First-principles data

Q: What does SOGGA give for Ca₂Ni₃CuSnSi in No. 156?
A: The DOS near EF (about ±0.2 eV) is 0.538 states/eV per atom.